amorphous InGaZnO4, In atom (with a share of the trapped electrons; neighbours O at 2.15, 2.21, 2.30 and 2.33 Å; nearest metal Zn at 2.58 Å; 1.74 Å from the defect) at an O vacancy (charge 0; the missing O was bonded to 2 In and 2 Zn; nearest metals In at 1.7 Å, Zn at 1.8 Å, In at 2.4 Å, Ga at 3.0 Å and Zn at 3.5 Å); HSE06 on r2SCAN geometries (remark: such values missed their lab check, which had only other elements; a learned potential made the glass; includes a lasting rearrangement of the glass); ¹¹⁵In NQCC (C_Q) 203 MHz; asymmetry parameter of the nuclear quadrupole interaction 0.70